DFT results

HSEsol run on Cs1 Er1 Te2 in No. 194 finished: density = 6.18 g/cm³, energy above competing phases = -76 meV/atom
Boltzmann equation in PET-OMat, on a structure that the potential relaxed and DFT didn't run on Mg30 Ni1 O32 Zn1 in No. 123, temperature: 300 (remark: without scattering by spins) finished: lattice thermal conductivity along b at 300 K by the Boltzmann equation in a learned potential = 23.84 W/(m K), lattice thermal conductivity along c at 300 K by the Boltzmann equation in a learned potential = 23.90 W/(m K)